{"formula": "Na2LaYO4", "sg": "C2/m", "case": "-3% uniaxial strain along [100]", "xc": "DFT-PBE", "hole conductivity effective mass (directional harmonic mean) [m0]": 1.505, "elastic strain energy [meV/atom]": 4.038, "σ_uniaxial (tensile > 0) [GPa]": -2.728}